Calculated properties

| formula | system | method | remark | result |
|---|---|---|---|---|
| amorphous InGaZnO₄ quenched at 3 K/ps | Ga atom (bonded to 5 O; 2.85 Å from the defect) at an O vacancy holding two H (charge +2; as one H on metal and a hydroxyl; the missing O was bonded to 1 In, 1 Ga and 2 Zn; nearest metals Ga at 1.9 Å, Zn at 2.1 Å, Zn at 2.5 Å, In at 2.6 Å and Ga at 3.5 Å) | LAK on r2SCAN geometries | such values missed their lab check; a learned potential made the glass; includes a lasting rearrangement of the glass | C_Q (e²qQ/h) of ⁷¹Ga 20.7 MHz |
| Langmuir–Hinshelwood reaction between SiH₄* and Cl* giving SiH₃* and HCl* on Si-terminated TiSi(210) (axis convention b < c < a) | - | optB88-vdW//rev-vdW-DF2 | the same calculation in rev-vdW-DF2 missed its lab check; only an estimate, as no saddle converged | barrier height from the separately adsorbed reactants 1.39 eV |
| CF₃ on Pt(111) | - | r2SCAN+rVV10//rev-vdW-DF2 | the same calculation in rev-vdW-DF2 missed its lab check | reaction energy to form it from the gases HF, CH₄ and H₂ 1.88 eV |
| Pca21-phase HfO₂ doped with 3.12% Al and 3.12% Gd (cation-site basis) and containing 1.56% compensating O vacancies (O-site basis) | at zero stress, one Hf₃₀AlGdO₆₃ SQS realization, spatially uniform switching, roles of polar and spacer layers exchanged | r2SCAN meta-GGA | the same calculation in r2SCAN+rVV10 missed its lab check; another path to the same state is lower; real films switch at far lower fields | Ec (intrinsic, max. path slope, forward) 17.3 MV/cm; ideal coercive field from the steepest point of the switching energy profile, backward 11.2 MV/cm |